Calculated properties

Compound & Symmetry & Functional & Result \\
\hline
Ba₂HFBr₂ & P-4m2, #115 & r²SCAN+rVV10 & theoretical E_gap 4.23 eV \\
La₂Ga₃C & Imm2, #44 & PET-OMAD-S (machine-learned potential) & minimum optical phonon frequency ω_min at the Γ point (imaginary modes negative) 43.65 cm^-1 \\